DFT results

## Sc3As2Te [No. 194]
r2SCAN meta-GGA results
NN Sc–As separation: 2.68 Å
NN Sc–Te separation: 2.99 Å

## NaNbS6 [No. 9]
r2SCAN meta-GGA results
closest S–S contact distance: 2.05 Å
NN Nb–S separation: 2.49 Å
NN Na–S separation: 2.93 Å

## Y2Pd2O7 [No. 227]
r2SCAN meta-GGA results
NN Pd–O separation: 2.00 Å
NN Y–O separation: 2.20 Å

## DyRu2SiC [No. 63]
r2SCAN meta-GGA results
NN Ru–C separation: 1.86 Å
NN Ru–Si separation: 2.45 Å
NN Dy–C separation: 2.65 Å